Simulation summary

At the r²SCAN level, BaHfS3 in P4/mbm shows a cell volume per atom of 24.7 Å³ per atom.

At the r²SCAN level, YNi4Sn6 in I-42m shows a cell volume per atom of 19.4 Å³ per atom.

According to r²SCAN, intermetallic Ni₂CuZn in #8 has an electric field gradient (EFG) V_zz at copper nuclei of 1.35 ×10²¹ V/m², a η_Q(Cu) of 0.75, a Cu NQCC (absolute value) of 7.19 MHz, a max. NQR freq. (Cu) of 3.91 MHz, an electric field gradient (EFG) V_zz at zinc nuclei of 2.30 ×10²¹ V/m² and a η_Q(Zn) of 0.73.

According to r²SCAN, intermetallic VFe₆Rh in #123 has an ω_p of 4.68 eV, a √⟨v_F²⟩ of 5.17 ×10⁵ m/s, an electrical resistivity times electron MFP of 12.4 ×10⁻¹⁶ Ω m², a smallest intraband plasma frequency of 4.44 eV, a Drude plasma energy (maximum over directions) of 4.79 eV and a resistivity–mean free path product along the best axis of 11.9 ×10⁻¹⁶ Ω m².

According to r2SCAN + SOC, the lithium cerium nitride LiCe₂N₃ in #71 has a SOC-induced valence-band spin splitting of 0.00 meV, a coefficient α of the SOC-induced valence-band spin splitting of 0.00 eV Å, a conduction-band spin splitting Δ_c of 0.00 meV and a spin-splitting parameter α of the conduction band of 0.00 eV Å.

According to r²SCAN, intermetallic Co₂Ni₅Ir₂ in #2 has a Bader partial charge averaged over Co sites of 0.34 e, a Bader partial charge averaged over Ni sites of 0.07 e and a Bader partial charge averaged over Ir sites of -0.51 e.

According to r2SCAN+rVV10, the rubidium cerium selenide RbCeSe₂ in #194 has a shortest Ce–Se bond length of 3.00 Å and a shortest Rb–Se bond length of 3.45 Å.

According to r2SCAN+rVV10, the barium yttrium sulfide Ba₂YS₃ in #12 has a C11 of 106 GPa, a C12 of 31.7 GPa, a C13 of 44.6 GPa, a C22 of 106 GPa, a C23 of 44.5 GPa and a C33 of 97.1 GPa.